{"compound": "CH2CHCHCH2O(ads) → CH2CHCHCH2(ads) + O(ads) on the Ru(10-15) surface", "method": "optB88-vdW//rev-vdW-DF2", "remark": "not checked against measurements", "ΔrE for separately adsorbed species [eV]": -1.17}
{"compound": "gas-phase reaction Pd(hfac)2 → Pd(hfac) + hfac", "system": "hfac: hexafluoroacetylacetonato", "method": "a collision-limit estimate on r2SCAN-D4//PBE0-D3(BJ)", "remark": "not checked against measurements; the functionals disagree widely", "log10(k∞,max/s⁻¹) at 200 °C": -18.7, "log10(k∞,max/s⁻¹) at 300 °C": -11.4, "log10(k∞,max/s⁻¹) at 400 °C": -6.3}
{"compound": "gaseous GeCl4(NMe3)", "system": "name: tetrachloro(trimethylamine)germanium", "method": "ωB97M-V without VV10//ωB97X-D3(BJ)", "remark": "not checked against measurements", "orientationally averaged static electronic polarizability [Å³]": 19.8}
{"compound": "C–C bond cleavage in C2* to give 2 C* on Ni(111)", "method": "RPBE//rev-vdW-DF2", "remark": "not checked against measurements", "ΔrE for separately adsorbed species [eV]": 0.51}